Within PBEsol, the (100) surface of SrMgAg [P4/nmm] (9.1 Å film) is found to have a surface energy of 0.7 J m⁻².
The (010) surface of CeCrS3 [Pnma] (5.6 Å film) was studied in PBEsol, where its surface energy equals 1.0 J m⁻².
A (1 1 0) slab of Ba$_3$Ga$_4$Si$_2$ [C2/m] (film 4.0 angstroms in thickness) was studied in PBEsol, where its surface energy equals 0.8 J m⁻².
Within PBEsol, a (1 0 0) slab of AuSn$_4$Sb$_2$ [C2/m] (film 11.9 angstroms in thickness) is found to have a surface energy of 0.4 J m⁻².
A (1 0 0) slab of HfSi$_2$C$_3$ [Imm2] (film 4.8 angstroms in thickness) was studied in HSE06, where its surface energy equals 2.3 J m⁻².
A (1 0 0) slab of ScMo$_5$ [C2/m] (film 14.3 angstroms in thickness) was studied in PBEsol, where its surface energy equals 3.3 J m⁻².
Within r2SCAN+D3(BJ), a (0 1 0) slab of Ba$_2$HfOS$_3$ [Immm] (film 7.5 angstroms in thickness) is found to have a surface energy of 0.9 J m⁻².
Within PBEsol, a (1 1 0) slab of Mg$_4$RhNi [P4/mmm] (film 4.4 angstroms in thickness) is found to have a surface energy of 1.2 J m⁻².